DFT results

compound & space group & case & theory & remark & result \\
\hline
CoRuV$_6$ & Pm$\bar{3}$, #200 & Cu incorporated on the Co sublattice, 1/4 substitution & DFT (LDA) & - & DOS within ~0.4 eV of E$_F$ 0.960 states/eV per atom \\
(101)-oriented Ga$_3$Ir$_2$Pd surface & P4/mmm, #123 & 8.4-Å-thick slab & r2SCAN+SOC & - & workfunction 4.4 eV \\
Ti3Al3Si2C4 & P-3m1 & neutral Al-on-Ti antisite (6-fold site), 48-atom cell & DFT-r2SCAN & doubtful: the cells may differ in a second way, such as a distortion that only some of them made, so their differences needn't come from the stated change & displacement d$_{max}$ of the most displaced host atom 0.222 Å \\
SSb$_2$Sc$_3$ & P$\bar{3}$m1, #164 & - & DFT-PBEsol & - & DOS within ~0.2 eV of E$_F$ 0.349 states/eV per atom; shear modulus (VRH average) 45.83 GPa; Young's modulus (Voigt–Reuss–Hill average) 115.7 GPa; c$_{11}$ 131.3 GPa; c$_{12}$ 43.29 GPa; c$_{13}$ 63.78 GPa \\
Au$_2$BaS$_4$Sn & I222, #23 & - & DFT-r2SCAN & - & electron band mass 0.41 m₀ \\
Mg$_2$Pt$_3$Zr & P$\bar{3}$m1, #164 & Cd incorporated on the Mg sublattice (site 3 of 3), 1/12 substitution & vdW-DF2 & - & DOS within ~0.4 eV of E$_F$ 0.495 states/eV per atom \\
Mg$_2$PbS$_3$ & - & (11$\bar{2}$0) slab, thickness t ≈ 8 Å (ordered-cell indices), Hg substitution at the outermost Pb sites & DFT-PBEsol & - & avg. NN distance r$_{NN}$ 2.444 Å; thickness between the outermost atoms 6.850 Å; shortest interatomic distance between a substituted site and the remainder of the film 2.312 Å \\
Al$_3$Co$_2$Ir$_4$Ni$_2$Sc$_5$ & Pm, #6 & - & DFT-PBEsol & - & DOS within ~0.4 eV of E$_F$ 0.507 states/eV per atom; spin polarisation near the Fermi level 3.29 %; largest atomic spin magnetic moment 0.414 μB; enthalpy of mixing ΔH$_{mix}$ from the R$\bar{3}$m end members Sc$_4$Ir$_2$CoNi and Al$_4$Ir$_2$CoNi 6.089 meV per atom \\
MgPd$_2$Y & P4/mmm, #123 & - & DFT-r2SCAN & - & lattice constant a 3.383 Å; lattice parameter c 6.544 Å \\
TiRhCuSn & F-43m & (110) surface, 4.4 Å film & HISS+SOC & - & workfunction 4.4 eV \\
Sc2RhZn & Fm-3m & (110) surface, 6.9 Å film & DFT-HSE06 & - & computed electronic band gap 0.0 eV \\
(110)-oriented CoRuScZr surface & F$\bar{4}$3m, #216 & 6.7-Å-thick slab & DFT-HSE06 & - & computed electronic band gap 0.0 eV \\
Rh2Pt & P-3m1 & Al substituting for Pt, 1 in 9 & DFT-HSE06 & - & DOS within ~0.4 eV of E$_F$ 0.899 states/eV per atom \\
L12 Fe$_3$Pt & - & vanadium incorporated on the Pt sublattice, 1/8 substitution & DFT-r2SCAN & doubtful & lattice constant a 3.737 Å; average distance from the dopant site to its 12 nearest neighbors 2.635 Å; per-atom volume change ΔV/V$_0$ -0.557 % \\
(001)-oriented NiSi$_2$Zr surface & Cmcm, #63 & 9.6-Å-thick slab & DFT-HSE06 & doubtful: it includes the strain energy of another functional's geometry & specific surface energy 1.6 J/m^2 \\
In3AlP2Sb2 & Amm2 & neutral P-on-Sb antisite (next to 4 In), 32-atom cell, from the pure elements & PET-OMat-S (machine-learned potential) & - & ΔE$_f$ -0.6 eV \\
(101)-oriented Ba$_4$PSn surface & P4/mmm, #123 & 4.6-Å-thick slab & MACE-MPA-0 (machine-learned potential) & - & specific surface energy 0.2 J/m^2 \\
BrLi$_{10}$N$_3$ & P$\bar{6}$m2, #187 & neutral vacant Li site (12-fold site), supercell size: 28 atoms & TASK & - & total spin magnetic moment of the cell 1 μB; largest atomic spin magnetic moment 0.376 μB \\
(001)-oriented ordered Ta$_{0.8}$Nb$_{0.2}$ surface & I4/m, #87 & 11.5-Å-thick slab & DFT (LDA) & doubtful: it includes the strain energy of another functional's geometry & specific surface energy 2.8 J/m^2 \\
(11$\bar{2}$0)-oriented BaF$_6$Re surface & R$\bar{3}$m, #166 & 3.7-Å-thick slab & HISS & - & ionization potential (IP) 7.5 eV \\
BrClCuO$_2$Sr$_2$ & I4mm, #107 & - & DFT-HSE06 & - & computed electronic band gap 0.0 eV \\
(100)-oriented Ga$_2$LaNiRh surface & P4/nmm, #129 & 8.5-Å-thick slab & DFT-HSE06 & - & computed electronic band gap 0.0 eV \\
B2 RuV & - & Ca incorporated on the vanadium sublattice, with 6.25% calcium & DFT-r2SCAN & - & DOS within ~0.4 eV of E$_F$ 1.310 states/eV per atom \\
(100)-oriented CTa$_2$Zr surface & Cmmm, #65 & 7.2-Å-thick slab & DFT-HSE06 & - & DOS within ~0.2 eV of E$_F$ 0.468 states/eV per atom \\